Calculated properties

wurtzite ZnSe [P63mc]
functional: HSE06@PBE
calculated VBM–CBM gap: 2.3 eV
observed: band gap 2.8 eV (wurtzite, 300 K, direct)